First-principles data

Task: estimate the PBEsol result for InGeP (space group P6₃mc) (-4.5% equibiaxial strain in (11-20)).
Answer: V/N 20 A^3/atom